Compound  Symmetry  Method  Result
La2AuGaSe5  Cmc21  r2SCAN+rVV10  hole effective mass along the a axis 0.65 m_e; m*_h,b 1.1 m_e; hole effective mass along [001] 1.5 m_e
C16H14N2OS  P21  r2SCAN+rVV10  hole effective mass along the a axis 1.4 m_e; m*_h,b 9.8 m_e; effective mass of holes along c* 32 m_e
KCrP2O7  P21/c  r2SCAN+U  hole effective mass at 17° from the c* axis 34 m_e
La2TeF4  R-3m  r²SCAN  effective mass of holes in the a–b plane 0.65 m_e
C16H10F10KNO  P-1  r2SCAN+rVV10  hole mass along an axis tilted 9° from [10−1] 27 m_e
AgTeS  P1  r2SCAN+rVV10  hole mass along an axis tilted 13° from [101] 0.24 m_e; effective hole mass along a direction 9 degrees from the crystallographic b axis 0.56 m_e; hole effective mass at 24° from the a* axis 2.1 m_e
Sm2NiMnO6  P21/c  r2SCAN+U  effective mass of holes along c* 1.1 m_e; m*_h,b 1.7 m_e; hole effective mass along the a axis 1.8 m_e
C16H12BrNO5S  P-1  r2SCAN+rVV10  hole eff. mass (14° from a) 5.3 m_e; hole effective mass at 14° from the c* axis 11 m_e